Computed values

| Compound | Symmetry | System | Functional | Remark | Highest zone-center phonon frequency [cm-1] |
|---|---|---|---|---|---|
| fluorite-type nickel disilicide | - | +3% uniaxial strain along [110], other dimensions held | MACE-MPA-0 (machine-learned potential) | without LO-TO splitting | 265 |
| LaCd2 | Fd-3m | - | optB88-vdW | without LO-TO splitting | 170 |
| Sc4Au3In | R-3m | -2% biaxial strain in the (10-10) plane | r²SCAN | without LO-TO splitting | 226 |
| ZrWS4 | P-6m2 | - | GFN1-xTB (tight binding) | doubtful: it relaxed to a cell whose proportions differ from the given one's by over 8%; without LO-TO splitting | 391 |